First-principles data

Ta5Rh2 in I4/mmm / HISS / theoretical band gap: 0.00 eV
ordered Hg0.75Zn0.25Se0.75Te0.25 in #160 / optPBE-vdW / theoretical band gap: 0.00 eV
ordered Ba0.25Ca0.75Se in #123, at 8 GPa / HSE06 / theoretical band gap: 2.48 eV
Ge3Sn6C in #160, at 3 GPa / LDA / theoretical band gap: 0.00 eV
ordered InP0.75As0.25 in #156, +2.4% strain applied along the [0001] axis / HSE06 / theoretical band gap: 0.83 eV
ordered In0.2Al0.8P0.2As0.8 in #8 / PBEsol0 / theoretical band gap: 2.56 eV
Sr2OS in #166, constrained to the Ba2OS lattice / DD-RSH-CAM / theoretical band gap: 4.10 eV
In4AlP2N3 in #44 / MS-PBEl / theoretical band gap: 0.00 eV
PbSTe in #186 / rev-vdW-DF2 / theoretical band gap: 0.00 eV
Pd9AlIn2 in #71, (001) plane strained biaxially by +2.4%, remaining dimensions unchanged / HSE06 / theoretical band gap: 0.00 eV
ordered Cd0.4Hg0.4Zn0.2S0.2Te0.8 in #8 / LDA / theoretical band gap: 0.00 eV
InGa4As4Bi in Imm2 / r2SCAN / theoretical band gap: 0.00 eV
YNiCuZn in #160 / HISS / theoretical band gap: 0.00 eV
Fe2NiPd in Cmmm / HSE06 / theoretical band gap: 0.00 eV
CsAgMgTe2 in #119, -1.5% strain applied along the [100] axis / B3LYP / theoretical band gap: 2.87 eV
IrPtAl2 in Cmme / r2SCAN+SOC / theoretical band gap: 0.00 eV
Mg2Pt5Cu in I4/mmm / r2SCAN / theoretical band gap: 0.00 eV
rock-salt indium monophosphide, biaxially strained by -0.5% in the (110) plane / HSE06 / theoretical band gap: 0.00 eV; vs experiment: unstrained InP (cubic (-43m), F-43m): band gap = 1.35 eV
ordered Cd0.25Zn0.75Se0.25Te0.25S0.5 in #38 / HSE06 / theoretical band gap: 1.71 eV
BeZnSe2 in Pna21, at 6 GPa / WC / theoretical band gap: 2.76 eV
VAu in #11 / HSE12+SOC / theoretical band gap: 0.00 eV
SrCa3Pb6Ga2 in R3m, on the lattice of SrCa3Mg6Ga2 / HSE06 / theoretical band gap: 0.00 eV
ordered Mg0.4Hg0.2Zn0.4Se in #119, at 0.5 GPa / MN15-L / theoretical band gap: 1.66 eV
nickel monoaluminide in #59 / HSE06 / theoretical band gap: 0.00 eV; vs experiment: NiAl (CsCl structure, Pm-3m): band gap = 0 eV (metallic, no gap)